Calculated properties

r2SCAN+SOC run on LaLuSbTe (R3m) finished: formation energy = -1.5 eV/atom
HSE run on CaPdGe (P63/mmc) finished: calculated band gap = 0.0 eV
r²SCAN run on ordered BaFeRhAs1.5P0.5 (C2) (remark: without LO-TO splitting) finished: highest zone-center phonon frequency = 407 cm-1
HSE run on BNb2Ru6 (Fm-3m) finished: calculated band gap = 0.0 eV
LDA+U run on 3R-CuInO2, +3.6% shear, axes [0001] and [1-100] finished: lowest optical phonon at the zone centre (negative if imaginary) = 125.5 cm⁻¹
CHGNet 0.3.0 (machine-learned potential) run on ordered ZnS0.75Se0.25 (P-4m2), at 4 GPa (remark: without LO-TO splitting) finished: highest zone-center phonon frequency = 286 cm-1
HSE run on Ba2CuAg (R3m) finished: lowest optical phonon at the zone centre (negative if imaginary) = 46.96 cm⁻¹
vdW-DF3-opt2 run on AlCu2 (I4/mmm) finished: lowest optical phonon at the zone centre (negative if imaginary) = 189.6 cm⁻¹
MS0 run on La3Ga2 (I4/mmm) finished: density of states within about 0.2 eV of the Fermi level = 1.023 states/eV per atom
r²SCAN run on Fe2P-type GePd2, +5.4% shear, axes [0001] and [11-20] finished: mean distance to the nearest neighbour = 2.520 Å, shortest distance from Pd to its first shell of neighbours = 2.448 Å, longest distance from Pd to its first shell of neighbours = 2.981 Å
optB88-vdW run on ordered Ca0.25Sr0.75S (Cmmm) finished: volume = 27 Å³/atom
r²SCAN run on ordered LiCl0.75Br0.25 (Pm-3m), +2.4% (001) biaxial strain, out-of-plane dimension fixed finished: lowest optical phonon at the zone centre (negative if imaginary) = 64.28 cm⁻¹
r²SCAN run on RhSi2 (Fm-3m) (remark: doubtful: two programs disagree under PBEsol) finished: phonon-limited resistivity at 300 K = 21 μΩ cm
HSE run on AlNiZr2 (Pmm2) finished: formation energy = -0.3 eV/atom
PET-MAD-S 1.6 (machine-learned potential) run on As4Ga3In3Sb2 (P3m1) finished: volume = 28 Å³/atom
SevenNet-l3i5 (machine-learned potential) run on BCu4P (P4/mmm) finished: elastic constant C44 = 50.17 GPa, Poisson's ratio (Hill average) = 0.356, longitudinal speed of sound in a polycrystal = 5.641 km/s, transverse speed of sound in a polycrystal = 2.667 km/s, elastic Debye temperature = 391.4 K